We ran DFT (r2SCAN) on the zirconium manganese germanide Zr2MnGe2 [C2/m] and found that its ρλ product along the least favorable axis is 42.4 ×10⁻¹⁶ Ω m².
We ran r2SCAN+rVV10 on ZnTe [Cmcm] and found that its ρλ product along the least favorable axis is 55.5 ×10⁻¹⁶ Ω m².
We ran DFT (r2SCAN) on the barium lanthanum nitride BaLaN4 [C2] and found that its ρλ product along the least favorable axis is 39.6 ×10⁻¹⁶ Ω m².
We ran DFT (r2SCAN) on Ti5Bi intermetallic [Cmmm] and found that its ρλ product along the least favorable axis is 44.5 ×10⁻¹⁶ Ω m².